We ran MS1 on magnesium pyrovanadate (C2/m, no. 12) (remark: doubtful) and found that its conduction-band effective mass is 2.10 m₀.

We ran HISS on the (001) surface of BaPdSn (P213) (3.5 Å film) (remark: doubtful: it includes the strain energy of another functional's geometry) and found that its surface energy γ is 0.73 J m⁻².